Si occupying one C site near the interface between (11-20)-oriented 4H-SiC and its SiO2 overlayer (0.5 Å into the 4H-SiC from interface 1, at a site bonded to 4 Si) was studied in HSE (remark: one site in one model; a metastable level; includes a wider rearrangement of the stack; involves a charge that breaks a bond of the interface's own; this method missed its lab check), where its fixed-geometry -1 → -2 level above the valence-band edge of 4H-SiC equals 3.39 eV, its E_relax after vertical transition (-1 → -2) equals 0.55 eV, its fixed-geometry -2 → -1 level above the valence-band edge of 4H-SiC equals 2.18 eV, its E_relax after vertical transition (-2 → -1) equals 0.65 eV and its mass-weighted distortion ΔQ (-1/-2) equals 2.0 amu^½ Å.